Simulation summary

We ran GGA-PBEsol on Cs<sub>2</sub>TlCl<sub>5</sub> in #107 (remark: doubtful: two programs disagree under PBEsol) and found that its ν (Hill average) is 0.384, its polycrystalline transverse sound velocity is 0.823 km s⁻¹ and its θ<sub>D</sub> from the mean sound velocity is 84.00 K. When FeTaSe3 in P21/m is calculated with rVV10 (remark: not the ground state), the ν (Hill average) is 0.277. We ran GGA-PBEsol on Sc2CoPt3Ag2 in Fmmm and found that its ν (Hill average) is 0.299, its longitudinal acoustic velocity (polycrystalline average) is 4.691 km s⁻¹, its polycrystalline transverse sound velocity is 2.513 km s⁻¹ and its θ<sub>D</sub> from the mean sound velocity is 335.6 K. We ran vdW-DF2 on Ba<sub>2</sub>ZnSbO<sub>6</sub> in #225 and found that its ν (Hill average) is 0.350, its longitudinal acoustic velocity (polycrystalline average) is 4.867 km s⁻¹, its polycrystalline transverse sound velocity is 2.337 km s⁻¹ and its θ<sub>D</sub> from the mean sound velocity is 316.5 K. We ran GGA-PBEsol on LiTeF<sub>6</sub> in #225 and found that its ν (Hill average) is 0.307, its longitudinal acoustic velocity (polycrystalline average) is 3.798 km s⁻¹, its polycrystalline transverse sound velocity is 2.003 km s⁻¹ and its θ<sub>D</sub> from the mean sound velocity is 264.7 K. We ran GGA-PBEsol on TaIrNi in #44 and found that its ν (Hill average) is 0.355, its longitudinal acoustic velocity (polycrystalline average) is 4.793 km s⁻¹, its polycrystalline transverse sound velocity is 2.274 km s⁻¹ and its θ<sub>D</sub> from the mean sound velocity is 315.6 K. We ran GGA-PBEsol on Fr2KYBr6 in Fm-3m and found that its ν (Hill average) is 0.356. When TiRuAgPt in #47 is calculated with GGA-PBEsol, the ν (Hill average) is 0.301, the longitudinal acoustic velocity (polycrystalline average) is 5.323 km s⁻¹, the polycrystalline transverse sound velocity is 2.841 km s⁻¹ and the θ<sub>D</sub> from the mean sound velocity is 385.3 K. When KN₂P in Fd3̄m, no. 227 is calculated with GGA-PBEsol, the ν (Hill average) is 0.251, the longitudinal acoustic velocity (polycrystalline average) is 9.987 km s⁻¹, the polycrystalline transverse sound velocity is 5.761 km s⁻¹ and the θ<sub>D</sub> from the mean sound velocity is 812.8 K. We ran optB88-vdW on Rb<sub>2</sub>SrCdCl<sub>6</sub> in #225 and found that its ν (Hill average) is 0.328. We ran GGA-PBEsol on Ba2MgAu in Amm2 and found that its ν (Hill average) is 0.327, its longitudinal acoustic velocity (polycrystalline average) is 2.346 km s⁻¹, its polycrystalline transverse sound velocity is 1.190 km s⁻¹ and its θ<sub>D</sub> from the mean sound velocity is 120.0 K. When ZrPtNi<sub>4</sub> in #216 is calculated with HSE03, the ν (Hill average) is 0.303, the longitudinal acoustic velocity (polycrystalline average) is 5.486 km s⁻¹, the polycrystalline transverse sound velocity is 2.916 km s⁻¹ and the θ<sub>D</sub> from the mean sound velocity is 416.2 K. When CdSc3O in Pm-3m is calculated with BLYP, the ν (Hill average) is 0.221, the longitudinal acoustic velocity (polycrystalline average) is 6.005 km s⁻¹, the polycrystalline transverse sound velocity is 3.596 km s⁻¹ and the θ<sub>D</sub> from the mean sound velocity is 450.9 K. In the lab, InN (P63mc) shows a Debye temperature of 660 K (298 K). When InN in #216 is calculated with r²SCAN, the ν (Hill average) is 0.325, the longitudinal acoustic velocity (polycrystalline average) is 5.588 km s⁻¹, the polycrystalline transverse sound velocity is 2.843 km s⁻¹ and the θ<sub>D</sub> from the mean sound velocity is 379.1 K. When RbLiMgS<sub>2</sub> in #119 is calculated with GGA-PBEsol (remark: doubtful), the ν (Hill average) is 0.263. When Au<sub>2</sub>AgZn in #65 is calculated with GGA-PBEsol, the ν (Hill average) is 0.415, the longitudinal acoustic velocity (polycrystalline average) is 3.470 km s⁻¹, the polycrystalline transverse sound velocity is 1.324 km s⁻¹ and the θ<sub>D</sub> from the mean sound velocity is 176.8 K.